First-principles data

At the LDA (VWN) level, Na4Be4AsP3 (space group I4mm) (remark: doubtful: it includes the strain energy of another functional's geometry) shows an E_mix (ref. NaBeP and NaBeAs, both P4/nmm) of 1.625 meV atom⁻¹.

At the AM05 level, As3 Be4 Na4 P1 (space group I4mm) (remark: doubtful: it includes the strain energy of another functional's geometry) shows an E_mix (ref. NaBeP and NaBeAs, both P4/nmm) of 1.586 meV atom⁻¹.